## hexagonal SbNbBi2Br2 (P-6m2), cell parameters taken from SbNbBi2I2
PBE+D3(BJ) results
mean nearest-neighbor separation: 3.024 Å
⟨dNN⟩ (Br site, 3-fold coordination): 3.029 Å